First-principles data

Calculations on the hydrogen-decorated indium vacancy close to the a-Al2O3/bixbyite-In2O3(001) interface (3.7 Å from interface 1, on the bixbyite In2O3 side) with HISS (remark: one site in one model; a metastable level in HSE06; the same calculation in HSE06 missed its lab check) yield an ε(+1/0) − E_VBM of bixbyite In2O3 of 2.33 eV, an ε(0/-1) − E_VBM of bixbyite In2O3 of 1.51 eV and an ε(-1/-2) − E_VBM of bixbyite In2O3 of 1.92 eV.